First-principles data

Formula; Space group; System; Theory; Remark; Isotropic ²⁹Si hyperfine parameter A_iso [MHz]; Anisotropic ²⁹Si hyperfine constant b (A∥ = a + 2b) [MHz]
diamond cubic Si; Fd3̄m, no. 227; S substitutional (S_Si), charge +1, spin 1/2, about Td symmetry, nucleus: Si with 4 Si at 2.36 Å, 6.59 Å from the atom with the most spin, mean of 12 alike; PBEsol on HSE06 geometries; the isotropic part lacks core polarization; -3.70; 0.00
3C-SiC; F4̄3m, no. 216; P–vacancy complex (P_Si–V_C), 3C polytype, charge +2, spin 1/2, about C3v symmetry, nucleus: Si with 4 C at 1.88 to 1.91 Å, 6.27 Å from the atom with the most spin, mean of 3 alike; r²SCAN on HSE06 geometries; the isotropic part lacks core polarization; -4.19; -0.80
beta-Si₃N₄; -; Hf–O complex (Hf_Si–Oᵢ), charge -1, spin 1/2, about C1 symmetry, nucleus: Si with 4 N at 1.76 to 1.85 Å and 1 O at 1.79 Å, 1.79 Å from the atom with the most spin; PBEsol on HSE06 geometries; "this charge is never the stable one; the isotropic part lacks core polarization"; 20.6; -0.94
alpha-quartz SiO2; P3221; C on Si's site next to interstitial K, charge 0, spin 1/2, about C1 symmetry, nucleus: Si with 4 O at 1.60 to 1.62 Å, 2.86 Å from the atom with the most spin; PBEsol on HSE06 geometries; the isotropic part lacks core polarization; -48.6; -3.43
HfSiO₄; I4₁/amd, no. 141; Al–N complex (Al_Si–N_O), charge +3, spin 1/2, about C1 symmetry, nucleus: Si with 4 O at 1.62 to 1.64 Å, 3.02 Å from the atom with the most spin; HSE06 hybrid DFT; the isotropic part lacks core polarization; -0.02; -0.48
sinoite (Si₂N₂O); -; F–P complex (F_O–P_Si), charge +1, spin 1/2, about C1 symmetry, nucleus: Si with 1 O at 1.61 Å and 3 N at 1.71 to 1.76 Å, 3.07 Å from the atom with the most spin; r²SCAN on HSE06 geometries; the isotropic part lacks core polarization; -10.7; -1.27
zincblende Si₀.₅Ge₀.₅; -; Si-site Tc (Tc_Si), an ordered alloy, charge 0, spin 1/2, about D2d symmetry, nucleus: Si with 4 Ge at 2.40 to 2.41 Å, 3.93 Å from the atom with the most spin, mean of 4 alike; HSE06 hybrid DFT; the isotropic part lacks core polarization; -24.6; -2.28